HSE06 gives Ru_Zn in wurtzite ZnO (charge +3, spin 1/2, about Cs symmetry, nucleus: Ru with 5 O at 1.77 to 2.08 Å, part of the defect and with the most spin) (remark: not checked against measurements) a ¹⁰¹Ru nuclear quadrupole coupling constant e²qQ/h of -289 MHz and an EFG asymmetry parameter η of 0.89.